Computed values

| formula | case | theory | remark | result |
|---|---|---|---|---|
| scandium- and tantalum-doped TiO₂ anatase (1 Sc and 1 Ta in place of titanium in 8 formula units) | lowest-energy configuration found, relaxed to zero stress, space group P4̄2m, parent anatase axes with a ≤ b, single domain at 0 K and constant strain | DFT (PBEsol) | the same calculation in r2SCAN+rVV10 missed its lab check | permittivity between fields of ±1 MV/cm (along b) 84.2; polarization induced by 1 MV/cm (along b) 7.37 μC/cm²; energy density stored at 1 MV/cm (along b) 3.29 J/cm³ |
| cation-codoped polar orthorhombic HfO₂ containing Ga (12.5% of cation sites) and Ta (12.5% of cation sites) | unstressed, one Hf₂₄Ga₄Ta₄O₆₄ special quasi-random structure, single-domain, long axis labelled 1, positive 3 along the polarization relative to the fluorite parent phase | r²SCAN+rVV10 | - | clamped-ion elastic constant C33 466 GPa |
| a-InGaZnO (In:Ga:Zn = 5:1:3) | Zn atom (bonded to 4 O; 3.95 Å from the defect) at interstitial H (charge -1; as H on metal; nearest metals In at 1.8 Å, Zn at 1.9 Å, In at 2.3 Å, Ga at 2.5 Å and Zn at 3.4 Å) | HSE06 on r²SCAN geometries | such values missed their lab check; a learned potential made the glass; usually not the lowest form at this charge | quadrupole coupling C_Q of ⁶⁷Zn 17.2 MHz |
| AsGa | gallium on the arsenic site, charge -1, spin 1/2, about C3v symmetry, nucleus: Ga with 3 As at 2.45 to 2.46 Å and 1 Ga at 2.55 Å, 2.55 Å from the atom with the most spin | PBEsol on HSE06 geometries | - | net spin on the atom (in its Voronoi cell) 0.170 electrons |
| gas-phase DEA reaction MnOF₂ + e⁻ → MnOF + F⁻ | - | B2GP-PLYP-D3(BJ)//ωB97X-D3(BJ) | not checked against measurements; the double hybrid and the other functionals disagree; spin-contaminated | thermochemical threshold energy at 0 K 0.06 eV |
| coincidence interface of Si-terminated CoSi2(111) with β-Si3N4(0001) | 4:1 coincidence cell, rotation angle 0°, Si₃N₄ strained by -1.2% and -1.2% | DFT (PBEsol) | the same calculation in r2SCAN missed its lab check; an idealized interface | work of adhesion 3.15 J/m² |
| atomic Cl adsorbed on Ge(100)-(2×1), with one H on each dimer atom | coverage of 0.78 nm⁻² | r²SCAN+rVV10 | a self-trapped state could be lower; the gap nearly closes, so it's sensitive to the cell and method | net Bader charge on the adsorbate -0.65 e; vacuum level shift on adsorption 0.43 eV; magnitude of the adsorbate's Hirshfeld spin moment 0.06 μB |
| 3-atom Rh cluster on the TiN(111) surface terminated with a monolayer of NH substituting for the next N layer | energetically preferred flat adsorption geometry | r²SCAN+rVV10 | an idealized termination | shortest Rh-Rh distance within the cluster 2.45 Å; shortest distance to a surface N atom 1.96 Å; net Bader charge on the cluster 0.40 e; net Hirshfeld spin moment on the cluster 1.0 μB; adhesion energy against the free cluster frozen in this shape (positive if bound) 3.48 eV |
| amorphous InGaZnO₄ | Ga atom (neighbours O at 1.83, 1.84 and 1.84 Å; H at 1.71 Å; nearest metal Ga at 3.06 Å; 1.71 Å from the defect) at an O vacancy holding two H (charge +2; as one H on metal and a hydroxyl; the missing O was bonded to 2 Ga and 1 Zn; nearest metals Ga at 1.8 Å, Ga at 1.9 Å, Zn at 2.5 Å, Zn at 3.9 Å and Ga at 3.9 Å) | r²SCAN ΔSCF | not checked against measurements; a learned potential made the glass; without the cell's charged background, about 0.2 eV higher per unit of positive charge | core-level Ga 2p binding-energy shift (relative to its element's mean in the defect-free film) 0.70 eV |
| 0.25 ML O(hcp)/Ru(0001)-(2×2) | N atom (in H4NSi3; bonded to 3 Si, and to 2 Ru of the surface) of reacted trisilylamine (split into H4NSi3 (on O and Ru) and 5 × H (on Ru)), surface coverage 0.99 nm⁻² | RPBE ΔSCF on r²SCAN+rVV10 geometries | not checked against measurements; other products may be lower | core-level N 1s binding-energy shift (relative to N bonded to 3 Si in gaseous SiH3(NSi2H6), after adding the adsorbate-free surface's work function) -1.41 eV |
| otherwise H-covered 4H-SiC(11-20) | reaction SiH4(g) → SiH3* + H* (dissociative adsorption; SiH3 goes to the C atom and H to the Si atom) at two bonded surface atoms (bare Si and bare C), 1.07 nm² cell | r²SCAN+rVV10 | this method missed its lab check on barriers | activation barrier (from the adsorbed state) 0.15 eV; transition-state energy (relative to the separated reactants) -0.24 eV; reverse barrier 2.48 eV; overall barrier (largest rise from any state to a later one) 0.15 eV |
| amorphous Ga-Zn-O with Ga:Zn = 1:2 | O atom (bonded to 1 Ga and 2 Zn; to 2 Ga and 2 Zn without the defect; 3.02 Å from the defect) at an O vacancy holding two H (charge 0; as two H on metals; the missing O was bonded to 2 Ga and 1 Zn; nearest metals Ga at 1.8 Å, Zn at 2.0 Å, Zn at 2.5 Å, Zn at 2.6 Å and Zn at 3.5 Å) | DFT (r2SCAN) | not checked against measurements; a learned potential made the glass; includes a lasting rearrangement of the glass; with the core hole its sign may differ | initial-state O 1s binding-energy shift (relative to its element's mean in the defect-free film) -0.09 eV; initial-state O 1s binding-energy shift (relative to the same atom without the defect) -0.35 eV |